Computed values

crystal, space group, case, functional, remark, result, observed
Be5Pd, F-43m, -, PET-OMAD-S (machine-learned potential), -, shear modulus (Hill average) 120.3 GPa; Young's modulus (Hill average) 283.1 GPa; elastic constant C11 311.8 GPa; elastic constant C12 62.67 GPa; elastic constant C44 117.6 GPa; Poisson's ratio (Hill average) 0.176, -
ordered LiBr0.25Cl0.75, "Pm-3m, no. 221", -, PBEsol, -, shear modulus (Hill average) 22.31 GPa; Young's modulus (Hill average) 54.76 GPa; highest zone-centre vibration of the computed cell 307.1 cm⁻¹; energy of mixing from LiCl and LiBr in the Fm-3m structure 12.24 meV/atom; Poisson's ratio (Hill average) 0.227; longitudinal speed of sound in a polycrystal 4.942 km/s, -
B1 muriate of potash, -, -, PBEsol, -, shear modulus (Hill average) 10.20 GPa; Young's modulus (Hill average) 26.00 GPa; elastic constant C11 45.20 GPa; elastic constant C12 6.15 GPa; elastic constant C44 6.40 GPa; highest zone-centre vibration of the computed cell 150.6 cm⁻¹, "shear modulus 9.47 GPa (300 K, isotropic average from single-crystal constants), Young's modulus 25 GPa (cubic, 293 K, polycrystal average from single-crystal data), C11 40.95 GPa (sylvite, single crystal, 298 K), C12 7 GPa (single crystal, ultrasonic), C44 6.3 GPa (cubic, single crystal)"
ordered ZnTe0.5S0.5, "P-4m2, no. 115", -, PET-OMAD-S (machine-learned potential), -, shear modulus (Hill average) 29.07 GPa; Young's modulus (Hill average) 75.02 GPa; highest zone-centre vibration of the computed cell 275.9 cm⁻¹; energy of mixing from ZnTe and ZnS in the F-43m structure 59.89 meV/atom; Poisson's ratio (Hill average) 0.291; longitudinal speed of sound in a polycrystal 4.369 km/s, -
CsCl-type CaPd, "Pm-3m, no. 221", -, PET-OMAD-S (machine-learned potential), -, shear modulus (Hill average) 18.71 GPa; Young's modulus (Hill average) 50.82 GPa; elastic constant C11 72.58 GPa; elastic constant C12 53.20 GPa; elastic constant C44 29.01 GPa; Poisson's ratio (Hill average) 0.358, -
Sc4Bi3Sb, "Pm-3m, no. 221", -, PET-OMAD-S (machine-learned potential), -, shear modulus (Hill average) 35.65 GPa; Young's modulus (Hill average) 90.03 GPa; highest zone-centre vibration of the computed cell 201.5 cm⁻¹; energy of mixing from ScSb and ScBi in the Fm-3m structure 2.028 meV/atom; Poisson's ratio (Hill average) 0.263; longitudinal speed of sound in a polycrystal 3.841 km/s, -
cubic cadmium(II) telluride, -, at 1.5 GPa, PBEsol, -, shear modulus (Hill average) 13.42 GPa; Young's modulus (Hill average) 36.86 GPa; elastic constant C11 58.92 GPa; elastic constant C12 43.16 GPa; elastic constant C44 19.18 GPa, "CdTe (F-43m) at ambient pressure: shear modulus 14.2 GPa, Young's modulus 36.5 GPa (polycrystal, 298 K, hot-pressed), C11 53.3 GPa (single crystal, 293 K, ultrasonic); CdTe (cubic, F-43m) at ambient pressure: C44 19.9 GPa (single crystal); CdTe (zinc blende, F-43m) at ambient pressure: C12 37.4 GPa (298 K)"
GaAlP2, P3m1, +2% biaxial strain in the (0001) plane, PBEsol, -, shear modulus (Hill average) 46.77 GPa; Young's modulus (Hill average) 116.1 GPa; elastic constant C11 140.4 GPa; elastic constant C12 45.26 GPa; elastic constant C13 33.79 GPa, -
Y3GaN4, "P-4m2, no. 115", -, PET-OMAD-S (machine-learned potential), -, shear modulus (Hill average) 30.01 GPa; Young's modulus (Hill average) 83.14 GPa; elastic constant C11 183.2 GPa; elastic constant C12 89.69 GPa; elastic constant C13 113.5 GPa; elastic constant C33 117.8 GPa, -
Zr, Fm-3m, -, EAM (force field), -, shear modulus (Hill average) 27.69 GPa; Young's modulus (Hill average) 75.39 GPa; elastic constant C11 107.7 GPa; elastic constant C12 81.94 GPa; elastic constant C44 45.98 GPa; Poisson's ratio (Hill average) 0.361, "Zr (P63/mmc): Young's modulus 92 GPa (polycrystal, 298 K, iodide crystal-bar Zr, static); Zr (hcp, P63/mmc): shear modulus 34.5 GPa; Zr (α, P63/mmc): Poisson's ratio 0.35"
NbMoCo6, "P-6m2, no. 187", -, MACE-MPA-0 (machine-learned potential), -, shear modulus (Hill average) 107.3 GPa; Young's modulus (Hill average) 279.1 GPa; elastic constant C11 393.0 GPa; elastic constant C12 161.3 GPa; elastic constant C13 143.5 GPa; elastic constant C33 416.4 GPa, -
hexagonal lanthanum sesquioxide, "P-3m1, no. 164", at 6 GPa, PET-OMAD-S (machine-learned potential), doubtful: it relaxed to a cell whose proportions differ from the given one's by over 8%, shear modulus (Hill average) 118.6 GPa; Young's modulus (Hill average) 297.5 GPa; elastic constant C11 447.4 GPa; elastic constant C12 80.95 GPa; elastic constant C13 129.2 GPa; elastic constant C33 270.7 GPa, -